First-principles data

1. Zr3Si2GeN8 (Cm, monoclinic), at 10 GPa: GW (G0W0 from PBEsol) theoretical bandgap energy 1.24 eV